HSE06 predicts that MgHgTe2 in R3m (temperature: 300) has a lattice thermal conductivity along c at 300 K by the Boltzmann equation in HSE06 of 1.99 W/(m K).

HSE06 predicts that ilmenite-type ZnTiO3 in R-3 (temperature: 300) has a lattice thermal conductivity along c at 300 K by the Boltzmann equation in HSE06 of 4.62 W/(m K).

HSE06+D3 gives AsS2 in C2 (temperature: 300) a lattice thermal conductivity along c at 300 K by the Boltzmann equation in HSE06 of 1.30 W/(m K).

HSE06 predicts that Mg2ZnAs2 in P3m1 (temperature: 300) has a lattice thermal conductivity along c at 300 K by the Boltzmann equation in HSE06 of 1.21 W/(m K).